Calculated properties

mBEEF predicts that rhombohedral CaSnTe2 (R-3m, #166) has an electron band mass of 0.24 m_e. HSE06 predicts that rhombohedral YSc5AlN7 (R3m, #160) has an electron band mass of 0.29 m_e. optB88-vdW gives orthorhombic LaYIn2S6 (Pmn21, #31) an electron band mass of 0.64 m_e. r²SCAN+D3(BJ)-ATM gives Sb4S5 (P21) (remark: doubtful) an electron band mass of 1.13 m_e. PBEsol gives PbHg4Se5 (Imm2) an electron band mass of 0.31 m_e. r2SCAN gives rhombohedral KLuTe2 (R-3m, #166) an electron band mass of 0.46 m_e. r2SCAN gives trigonal SrSbBiO6 (P312, #149) an electron band mass of 0.47 m_e. r2SCAN gives hexagonal RbCsSc2Se4 (P-6m2, #187) an electron band mass of 0.65 m_e.